($\bar{1}$11)-oriented monoclinic ZrO$_2$ after surface hydroxylation (4.5 × 10¹⁴ OH/cm² in bridging sites), surface Zr atom (bonded to 6 O; 1.4 Å below the adsorbate-free surface's top heavy atom) beside the adsorbed product of the step OH* + MeSO3H → O3SMe* + H2O, coverage 0.75 per nm² by r2SCAN ΔSCF on r2SCAN+rVV10 geometries (remark: its lab check passed, but had no case like this; its calibration, in a metal, may not carry over; the product may have lower forms; less sure for a transition metal in a compound) -> core-level Zr 3d5/2 binding energy (from the vacuum level of the adsorbate-free surface, calibrated to one measured line) 186.49 eV